RbNaLi₂O₂ (space group Pmn2₁), uniaxially strained by +1.2% along [001] | r2SCAN meta-GGA | average electron effective mass: 0.49 mₑ
InGaS3 (space group Cm) | DFT (PBE) | average electron effective mass: 0.17 mₑ
zinc metavanadate (space group C2), (001)-plane biaxial strain: +2.4%, cell clamped out of plane | r2SCAN meta-GGA (remark: doubtful: this method may have relaxed the cell to another structure than the given one) | average electron effective mass: 5.13 mₑ
Ge₄P₂BrCl, 2D sheet, +3% in-plane uniaxial strain perpendicular to the shortest lattice vector | DFT (PBEsol) | average electron effective mass: 0.52 mₑ
CsInO₂ (space group P6₃/mmc), under 8 GPa pressure | r2SCAN meta-GGA | average electron effective mass: 0.34 mₑ
inverse spinel magnesium gallate (space group Imma), uniaxially strained by -1.6% along [010] | DFT (PBE) | average electron effective mass: 0.25 mₑ
Ba₂YTaF₁₂ (space group C222), uniaxial ε_[010] = +2%, ε_⊥ = 0 | AM05 (remark: doubtful) | average electron effective mass: 7.41 mₑ
YSc₂Ga₂N₅ (space group Imm2), uniaxially strained by -0.8% along [001] | DFT-LDA | average electron effective mass: 0.29 mₑ